PBEsol predicts that HfMoGe2 in R-3m has an elastic-constant Debye temperature TD of 286.2 K.
HSE06 predicts that InGaY2N4 in R3m (+3.6% uniaxial strain along [11-20], other dimensions held) has a theoretical energy band gap of 1.53 eV.
r2SCAN gives GeSi6C in P3m1, No. 156 (+0.5% isotropic strain within the (0001) plane) (remark: without LO-TO splitting) a highest phonon wavenumber at q = 0 (without LO–TO splitting) of 643 cm^-1.
r²SCAN+SOC gives LaCuAl2Ga in I4mm (+3% biaxial strain in the (001) plane) a cell volume per atom of 19.9 Å3/atom.